Simulation summary

formula, space group, functional, remark, result
triclinic KRbZrClI₃Br₂, P1, r2SCAN+rVV10, doubtful, direction-averaged hole mass m_h (harmonic mean) 1.510 m₀
monoclinic K₃LaTb₂S₆, C2/m, SCAN+rVV10, -, net spin moment 1.00 Bohr magnetons per atom